Calculated properties

crystal  symmetry  method  reflection dip wavelength λ_dip [nm]  reflectivity at the bottom of the spectral dip [%]
Mn2Ga5  P4/mbm  DFT-r2SCAN  420  48